Computed values

Q: What does r2SCAN give for Co/GaN(0001)?
A: The interfacial energy is 2.28 J m⁻².

Q: What does r2SCAN give for Al3Ni2MnTi3 [P-62m]?
A: The magnetic Curie temperature is 42 K and the paramagnetic Curie temperature θ_p is -54 K.

Q: What does r2SCAN+rVV10 give for the NiS(10-11)/MnTiO3(01-12) interface?
A: The dipole potential step across the interface is 1.05 eV.

Q: What does r2SCAN give for SnCaLiN [I4mm]?
A: The daylight transmission at 10 nm thickness is 58 %.

Task: estimate the r2SCAN with hybrid band edges result for amorphous Ti0.9Y0.1O1.95 on Si (remark: a learned potential made the glass; this method failed its lab check).
Answer: conduction band offset (Ti0.9Y0.1O1.95 relative to Si) 0.288 eV

Q: What does r2SCAN + spin-orbit coupling give for Fe2CrV3 [P4/mmm]?
A: The orbital moment per Cr atom (M ∥ c) is -0.006 μB, the orbital moment per Fe atom (M ∥ c) is 0.042 μB, the orbital magnetic moment of chromium with spins along the a axis is -0.005 μB and the orbital magnetic moment of iron with spins along the a axis is 0.041 μB.

Q: What does r2SCAN give for the 197Au Mössbauer spectrum of Au4PdMg3 [P4/mmm]?
A: The Au quadrupole splitting is -1.03 mm/s, the main component V_zz of the EFG tensor at Au is -9.69 ×10²¹ V/m² and the EFG asymmetry parameter η at the Au site is 0.01.

Q: What does r2SCAN give for Ho2SbO2 [I4/mmm]?
A: The daylight transmission at 10 nm thickness is 85 %.

Q: What does r2SCAN give for ZnMgYCa [P4mm]?
A: The main component V_zz of the EFG tensor at Y is 3.95 ×10²¹ V/m² and the EFG asymmetry parameter η at the Y site is 0.00.

Q: What does r2SCAN give for Ir4FeLa2P3 [P-4m2]?
A: The EFG asymmetry parameter η at the La site is 0.23.

Task: estimate the r2SCAN result for BeMgSe2 [Cm] (remark: signs depend on the cell's orientation).
Answer: linear electro-optic coefficient r11 0.27 pm/V and linear electro-optic coefficient r13 -0.11 pm/V

Task: estimate the r2SCAN with HSE06 band edges result for O vacancy in InNbO4 [C2/m] (site 4i at 0.13 0 0.99).
Answer: (-/0) level's depth below the conduction band minimum 1.01 eV and (2-/-) level's depth below the conduction band minimum 0.51 eV

Q: What does r2SCAN give for Sr2Cu3AuSn4 [P-4m2]?
A: The main component V_zz of the EFG tensor at Au is -2.88 ×10²¹ V/m² and the EFG asymmetry parameter η at the Au site is 0.00.

Q: What does r2SCAN + spin-orbit coupling give for Zr3Co2Ru [Cmmm]?
A: The MAE density is 0.023 MJ/m³, the MCA energy is 0.0074 meV per magnetic atom, the magnetocrystalline anisotropy field μ₀H_A is 0.24 T and the dimensionless magnetic hardness (κ) is 0.68.

Task: estimate the r2SCAN with HSE06 band edges result for Nb on Hf's site in BaHfN2 [P4/nmm] (remark: further charges may be stable).
Answer: (0/+) level relative to the valence band maximum 2.16 eV and donor ionization energy (0/+) 0.13 eV

Q: What does r2SCAN give for Au2ScSi [Cmcm]?
A: The main component V_zz of the EFG tensor at Au is 8.43 ×10²¹ V/m² and the EFG asymmetry parameter η at the Au site is 0.81.